Simulation summary

r2SCAN+U gives NaLi2CoF6 (P1) a cell volume per atom of 11 Å³ per atom. r2SCAN gives Pt5Pd2Ti (Pbam) a cell volume per atom of 15 Å³ per atom. r2SCAN predicts that Yb2FeAl3 (R-3m) has a cell volume per atom of 19 Å³ per atom. r2SCAN+U gives CrNiCuO4 (Imma) a cell volume per atom of 10 Å³ per atom. r2SCAN+rVV10 predicts that C8H16N4O5 (P2_1) has a cell volume per atom of 8 Å³ per atom. r2SCAN predicts that NiMoB (P2_1/m) has a cell volume per atom of 10 Å³ per atom. r2SCAN gives Ba2InSbO6 (Fm-3m) a cell volume per atom of 14 Å³ per atom. r2SCAN gives YCo2RhB2 (Cmmm) a cell volume per atom of 12 Å³ per atom. r2SCAN+U predicts that NaPu2F9 (Cc) has a cell volume per atom of 14 Å³ per atom. r2SCAN gives AgNi2Y2 (P4/mbm) a cell volume per atom of 19 Å³ per atom. r2SCAN predicts that Ru4TiSi3 (Pmmm) has a cell volume per atom of 13 Å³ per atom. r2SCAN+rVV10 predicts that Fr2SbBr6 (Fm-3m) has a cell volume per atom of 36 Å³ per atom. r2SCAN+U predicts that Mn6OF11 (Amm2) has a cell volume per atom of 13 Å³ per atom. r2SCAN predicts that Zr4Co2In4Ga (P2/m) has a cell volume per atom of 20 Å³ per atom. r2SCAN+U+rVV10 gives KMnFe2Br8 (P1) a cell volume per atom of 31 Å³ per atom. r2SCAN+rVV10 gives C13H12Cl2N4OS (P-1) a cell volume per atom of 10 Å³ per atom.